{"compound": "two-atom system of uncharged Ca and I in free space", "system": "energy: CM frame, scattering: classical, potential: repulsive part, state: lowest found", "method": "scalar-relativistic MP2", "remark": "not checked against measurements", "diffusion cross-section Q⁽¹⁾ at E = 100 eV [Å²]": 5.13, "diffusion cross-section Q⁽¹⁾ at E = 300 eV [Å²]": 2.99, "diffusion cross-section Q⁽¹⁾ at E = 1000 eV [Å²]": 1.47, "diffusion cross-section Q⁽¹⁾ at E = 3000 eV [Å²]": 0.730}
{"compound": "unimolecular decomposition of ZrF4(AsH3)(g) to ZrF3(AsH3)(g) and F(g)", "method": "PBE0-D3(BJ)//ωB97X-D3(BJ)", "remark": "not checked against measurements", "BDE(0 K) [eV]": 6.55}
{"compound": "non-crystalline In–Ga–Zn oxide with [In]:[Ga]:[Zn] = 1:1:2", "system": "O atom (of a hydroxyl; neighbours Ga at 1.95 Å (which has 4 O), Zn at 2.01 Å (4 O), In at 2.35 Å (5 O); H at 0.981 Å; 0.98 Å from the defect) at interstitial H (charge +1; as a hydroxyl; nearest metals Ga at 2.5 Å, Zn at 2.6 Å, Zn at 2.6 Å, Ga at 2.7 Å and In at 2.7 Å)", "method": "r2SCAN with a full core hole", "remark": "such values missed their lab check; a learned potential made the glass", "O K-edge onset energy relative to that of the same atom in the defect-free cell [eV]": 2.23, "defect-induced shift of the same atom's O K-edge absorption centroid [eV]": 0.84}
{"compound": "the gas-phase reaction Ti(N(CH3)2)4 + Si(NH2)4 → Ti(NHSi(NH2)3)(N(CH3)2)3 + HN(CH3)2", "system": "second reactant: a molecular model of an amino group; surface modeled: silicon nitride", "method": "ωB97X-D3(BJ)", "remark": "another of the model's groups binds in the highest saddle, which may lie too low", "S(TS) − S(separated reactants) at 298 K and 1 bar on the singlet spin surface [J/(mol K)]": -227.9, "zero-point energy correction to the activation enthalpy from separated reactants (singlet pathway) [kJ mol⁻¹]": 3.2}
{"compound": "monoclinic HfO2", "space_group": "P2_1/c", "system": "B(i) defect, total magnetic moment 1 μB for q = +2 and 0 μB for q = +1, metastable configuration at q = +1", "method": "HISS", "remark": "one charge is never the lowest (negative U); this method missed its lab check", "E(+2/+1) - E_VBM [eV]": 4.35, "E_CBM - E(+2/+1) [eV]": 2.22}
{"compound": "diamond cubic Si", "space_group": "Fd-3m", "system": "Mg(Si) defect, charge -1, spin 1/2, about C3v symmetry, nucleus: Si with 4 Si at 2.35 to 2.36 Å, 5.77 Å from the atom with the most spin, mean of 3 alike", "method": "HSE06", "remark": "the isotropic part lacks core polarization", "weakest principal silicon-29 hyperfine coupling [MHz]": -6.58, "middle principal silicon-29 HFC value by magnitude [MHz]": -6.98, "²⁹Si HF tensor principal value Aii (largest in magnitude) [MHz]": -13.1}
{"compound": "clean (100) surface of TiN", "system": "reaction toluidine → C7H8N* + H* (by C-H scission, with the H going to the surface's N; toluidine = p-toluidine), lateral cell area: 1.16 nm²", "method": "optB88-vdW//r2SCAN+rVV10", "remark": "not checked against measurements", "reaction energy from the separated reactants to the adsorbed products [eV]": -0.34}
{"compound": "amorphous Al2O3", "system": "reaction Al-O + HBr → Al-Br + H-O of one molecule with one Al-O bond, at one 1.79 Å bond picked as typical, with the attacked Al bonded to 4 O, and the leaving O to 3 Al at angles of 125° and 134° to the bond", "method": "PBE0-D3(BJ) on r2SCAN+rVV10 geometries", "remark": "a learned potential made the glass", "computed gamma-point energy gap of the simulation cell before exposure to the molecule [eV]": 6.29}
{"compound": "hexagonal GaN", "system": "Rh(i) defect, total magnetic moment 1 μB for q = 0 and 0 μB for q = -1, metastable configuration at q = 0", "method": "r2SCAN", "remark": "such values missed their lab check", "PL FWHM (0 K, hole capture, initial charge -1) [eV]": 0.40}
{"compound": "wurtzite-structure AlN with 4.17% of its cation sites occupied by Y", "system": "fully relaxed, single Al46Y2N48 SQS", "method": "r2SCAN+rVV10", "effective coordination number (ECN) of Al": 4.0, "average bond length of Al [Å]": 1.894, "effective coordination number (ECN) of Y": 4.0, "average bond length of Y [Å]": 2.178, "effective coordination number (ECN) of N": 3.9, "average bond length of N [Å]": 1.898}
{"compound": "clean copper (100) surface", "system": "ordered monolayer of the phosphonic acid C6H7O3P (R-PO(OH)2 → RPO3H* + ½ H2, R = phenyl)", "method": "r2SCAN+rVV10 on rev-vdW-DF2 geometries", "remark": "this kind of calculation missed its lab check; at one density or more, a proton has passed between the heads, so the equation gives their average form", "surface coverage that minimizes the energy per molecule (out of 3.94, 4.51 and 5.26) [molecules/nm²]": 3.94}
{"compound": "rutile SnO2", "space_group": "P42/mnm", "system": "interstitial O, charge +1, spin 1/2, about C1 symmetry, nucleus: O with 3 Sn at 2.05 to 2.10 Å, 2.67 Å from the atom with the most spin", "method": "HSE06", "p-orbital spin population in the atom's PAW sphere [electrons]": 0.009}
{"compound": "non-crystalline In–Ga–Zn oxide with [In]:[Ga]:[Zn] = 1:3:6", "system": "Zn atom (bonded to 4 O; 3.17 Å from the defect) at interstitial H (charge -1; as H on metal; nearest metals Zn at 1.6 Å, Zn at 1.6 Å, In at 2.7 Å, Zn at 3.1 Å and Zn at 3.2 Å)", "method": "LAK on r2SCAN geometries", "remark": "such values missed their lab check; a learned potential made the glass; usually not the lowest form at this charge; includes a lasting rearrangement of the glass", "⁶⁷Zn quadrupolar coupling constant C_Q [MHz]": 19.4}
{"compound": "amorphous InGaZnO4 of low density (5.24 g/cm³)", "system": "Zn atom (neighbours O at 1.97, 2.03, 2.05 and 2.10 Å; H at 1.76 Å; nearest metal Ga at 3.12 Å; 1.76 Å from the defect) at interstitial H (charge 0; as H on metal; nearest metals Zn at 1.7 Å, Zn at 1.8 Å, In at 3.0 Å, Zn at 3.1 Å and Ga at 3.5 Å)", "method": "LAK on r2SCAN geometries", "remark": "a learned potential made the glass; the structure isn't a minimum in HSE06; the isotropic part lacks core polarization; this form is never the stable one in HSE06", "isotropic ⁶⁷Zn hyperfine coupling constant [MHz]": -57.4, "principal ⁶⁷Zn hyperfine coupling constant of smallest magnitude [MHz]": -41.7, "principal value of A(⁶⁷Zn) with the second-largest magnitude [MHz]": -55.4, "largest-magnitude principal value of the ⁶⁷Zn hyperfine tensor [MHz]": -75.3}
{"compound": "bare Mo(110) surface", "system": "C atom (bonded to H, 2 C and Mo, and to Mo of the surface; C-C 1.43 to 1.48 Å, C-Mo 2.24 Å, C-surface Mo 2.32 Å) of intact adsorbed Mo(C6H6)2, 0.89 nm⁻² coverage", "method": "PBEsol ΔSCF on r2SCAN+rVV10 geometries", "remark": "its lab check passed, but had no case like this; partly dissociated, with a bond stretched by over 18%; at best metastable, as a reacted form is lower", "C 1s binding energy (referenced to the Fermi level, calibrated to one measured line) [eV]": 284.81}
{"compound": "4-atom molybdenum nucleus on the clean distorted cubic TaN(100) surface", "system": "minimum-energy piled-up or vertical arrangement", "method": "PBEsol", "remark": "a soft, vacancy-free slab, unlike the real crystal", "shortest Mo-Mo distance in the cluster [Å]": 2.34, "nearest-neighbor distance to a surface N atom [Å]": 1.99, "Bader charge transfer from the cluster to the support (positive when the cluster loses electrons) [e]": 0.37, "net spin magnetisation of the cluster by Hirshfeld partitioning [μB]": 0.0, "adhesion energy relative to the free cluster frozen in its supported geometry (positive = bound) [eV]": 8.81}
{"compound": "pristine Pt(111)", "system": "trichloro(cyclopentadienyl)hafnium adsorbed, lateral cell area: 1.07 nm²", "method": "r2SCAN+rVV10", "remark": "its electronic state is in doubt", "molecular adsorption energy (negative if bound) [eV]": -2.00}
{"compound": "baddeleyite (ZrO2)", "system": "Au(Zr) defect", "method": "r2SCAN with HSE06 band edges", "remark": "a charge may not be stable; such peaks were too low in GaN", "PL peak position for radiative hole capture by the -2 charge state [eV]": 2.26}
{"compound": "reaction Al(C2H5)2(Cp)* → Al(C2H5)(Cp)* + C2H5* on Al/Ni-terminated NiAl(110)", "method": "RPBE//rev-vdW-DF2", "energy of the activated complex relative to the reactant in the gas phase [eV]": 0.58}
{"compound": "non-crystalline In–Ga–Zn oxide with [In]:[Ga]:[Zn] = 3:1:1", "system": "In atom (bonded to 6 O at 2.11 to 2.37 Å), quenched sample no. 3, free of defects", "method": "r2SCAN", "remark": "such values missed their lab check, which had only other elements; a learned potential made the glass", "¹¹⁵In quadrupolar coupling constant C_Q [MHz]": 211, "electric field gradient asymmetry parameter": 0.80}
{"compound": "reaction Ir(Cp)* → Ir(cyclo[CCHCHCHCH])* + H* on Ir(211)", "method": "rev-vdW-DF2", "C–H distance in the transition state, breaking bond [Å]": 1.54, "magnitude of the imaginary vibrational wavenumber at the saddle point, slab kept rigid [1/cm]": 876, "net Bader charge of the adsorbate at the transition state [e]": -0.09, "change in forward activation energy on including zero-point energy [eV]": -0.16}
{"compound": "porous organosilicate glass (SiCOH) with two methyl groups to three Si (modelled as Si27C18O45H54)", "system": "reaction Si-CH3 + H2 → Si-H + CH4 of one molecule with one Si-CH3 bond, at one 1.84 Å bond picked for a low transition state, with the attacked Si bonded to 3 O and 1 C, and the leaving C to 3 H and 1 Si at angles of 109°, 111° and 112° to the bond", "method": "transition-state theory on r2SCAN+rVV10", "remark": "not checked against measurements; the glass is a bond-switching model; other bonds change too; no tunnelling or back reaction", "log10 prefactor (s⁻¹, incl. ZPE term, 25 °C)": 9.0, "log10 of the rate constant in s⁻¹ from the pre-reaction complex at 400 °C": -13.1, "lg r at 400 °C (reaction frequency r per bond in s⁻¹, gas uptake equilibrated at 1 bar)": -15.8, "log10 prefactor (s⁻¹, incl. ZPE term, 400 °C)": 9.1, "log10 of the rate constant in s⁻¹ from the pre-reaction complex at 900 °C": -3.8, "lg r at 900 °C (reaction frequency r per bond in s⁻¹, gas uptake equilibrated at 1 bar)": -6.3}
{"compound": "the aqueous cleavage of the Al-N bond of Al(OH)2(H2O)-NHAl(OH)2(H2O) (a cluster model of AlN) by water", "system": "3 further explicit waters, in pure water, hydrolysis", "method": "LC-ωPBE-D3(BJ)/SMD//B3LYP-D4", "remark": "this method missed its lab check; the change with temperature is unreliable; the metal has fewer neighbors than in many solids, so may react far more easily than its film; the metal may hold too few waters; ωB97M-V's barriers on metals are below measured ones; forms with a further bridge, which can be much lower, were left out", "log₁₀(k_TST/s⁻¹) per bond (pure H₂O, 80 °C)": 3.0, "log₁₀(k_TST/s⁻¹) per bond (pure H₂O, 160 °C)": 3.2}
{"compound": "monoclinic Ga2O3", "system": "As(O) defect, O site, CN = 3 (Ga), d_avg = 1.87 Å, M = 0 μB (q = +1), 1 μB (q = 0), metastable at q = 0", "method": "DD-r2SCAN", "remark": "one charge is never the lowest (negative U); the host also self-traps holes; such values missed their lab check", "PL FWHM (0 K, hole capture, initial charge 0) [eV]": 0.53}
{"compound": "amorphous In-Ga oxide (In:Ga = 1:2)", "system": "O atom (bonded to 2 In and 2 Ga; 3.08 Å from the defect) at an O vacancy (charge 0; the missing O was bonded to 2 In and 1 Ga; nearest metals Ga at 1.6 Å, In at 1.9 Å, In at 2.4 Å, Ga at 3.0 Å and Ga at 3.4 Å)", "method": "r2SCAN", "remark": "not checked against measurements; a learned potential made the glass; with the core hole its sign may differ", "initial-state ΔBE(O 1s) vs. the O mean in the defect-free film [eV]": 0.59, "O 1s binding energy shift without final-state effects, relative to the same atom in the absence of the defect [eV]": 0.11}
{"compound": "the aqueous cleavage of the Si-N bond of Si(NH2)2(OH)-NHSiH3 (a cluster model of silicon nitride) by water (helped by ethylenediamine)", "system": "3 further explicit waters, etchant at 1 mol/L, associative path", "method": "PBE0-D3(BJ)/SMD//B3LYP-D4", "remark": "this method missed its lab check", "Gibbs free energy of the reactant complex relative to the separated reactants at 25 °C [kJ mol⁻¹]": 5.4, "Gibbs free energy of the first transition state (Si-O bond formation and H transfer) relative to the separated reactants at 25 °C [kJ mol⁻¹]": 49.5, "Gibbs free energy of the first intermediate (adduct) relative to the separated reactants at 25 °C [kJ mol⁻¹]": 40.5, "ΔG of TS2 vs. separated reactants (H transfer, 25 °C) [kJ mol⁻¹]": 54.7, "ΔG(separated reactants → adduct Int2) at 25 °C [kJ mol⁻¹]": 1.2, "G(TS3, 2 H transfers) − ΣG(isolated reactants) at 25 °C [kJ mol⁻¹]": 43.8}
{"compound": "gaseous Ge(SMe)4", "system": "name: tetrakis(methanethiolato)germane", "method": "binary-encounter-Bethe (BEB) theory on Hartree-Fock orbitals with an ωB97M-V threshold", "remark": "not checked against measurements", "total EI cross section (10 eV) [Å²]": 0.391, "total EI cross section (12 eV) [Å²]": 2.15, "total EI cross section (15 eV) [Å²]": 5.73, "total EI cross section (20 eV) [Å²]": 12.4, "total EI cross section (30 eV) [Å²]": 21.5, "total EI cross section (50 eV) [Å²]": 28.2}
{"compound": "non-crystalline In–Ga–Zn oxide with [In]:[Ga]:[Zn] = 1:3:2", "system": "O atom (bonded to 1 Ga and 3 Zn at 1.84 to 2.10 Å), quenched sample no. 4, free of defects", "method": "HSE06 on r2SCAN geometries", "remark": "such values missed their lab check; a learned potential made the glass", "C_Q(¹⁷O) [MHz]": -1.86}
{"compound": "the reaction Ru(C2H5)Cp(CO)2* → Ru(CH3CH)Cp(CO)2* + H* on Ru(0001) precovered with 1.3 (Cp) per nm²", "system": "1.59 nm² cell", "method": "rev-vdW-DF2", "C–H distance in the transition state, breaking bond [Å]": 1.46, "magnitude of the imaginary vibrational wavenumber at the saddle point, slab kept rigid [1/cm]": 740, "net Bader charge of the adsorbate at the transition state [e]": -1.04, "change in forward activation energy on including zero-point energy [eV]": -0.16}
{"compound": "aqueous cleavage of the Si-O bond of Si(C3H7)(OH)2-OSiH3 (a cluster model of a low-k film or a silane's monolayer) by water (helped by H3PO4)", "system": "explicit solvation by 3 further H2O, 1 mol dm⁻³ etchant, by an associative mechanism", "method": "ωB97M-V/SMD//B3LYP-D4", "remark": "this method missed its lab check; the change with temperature is unreliable", "Gibbs free energy barrier at 80 °C (largest rise from the reactants or any preceding minimum) [kJ mol⁻¹]": 104.3, "decadic logarithm of the Eyring–Polanyi rate per bond in s⁻¹ at 80 °C with etchant at 1 mol dm⁻³": -2.6, "Gibbs free energy barrier at 160 °C (largest rise from the reactants or any preceding minimum) [kJ mol⁻¹]": 121.3, "decadic logarithm of the Eyring–Polanyi rate per bond in s⁻¹ at 160 °C with etchant at 1 mol dm⁻³": -1.7}
{"compound": "α-cristobalite SiO2(101) with 4.9 single silanols per nm²", "system": "reaction O-AlMe(OiPr)* + H → O-AlMe* + iPrOH (ligand's removal by a hydrogen atom; following O-H* + AlMe2(OiPr) → O-AlMe(OiPr)* + CH4; the grafted Al is bonded to one O and one OH of the surface), 1.63 nm² cell", "method": "HSE06-D3(BJ)//r2SCAN+rVV10", "remark": "not checked against measurements", "pre-reaction adsorption energy, negative when bound [eV]": -0.02, "reaction energy from separated reactants to separated products [eV]": 0.99, "reaction energy excluding product desorption (separated reactants to adsorbed products) [eV]": 0.31, "E_des of the gaseous product [eV]": 0.68}
{"compound": "zinc-blende SiGe", "system": "C(i) defect, an ordered alloy, charge 0, C2v symmetry, local vibrational mode: the 2nd highest of 3, mainly a stretch of Ge-C", "method": "RPBE at r2SCAN's lattice", "ω_harm (64-site cell, 1 k-point) [1/cm]": 737}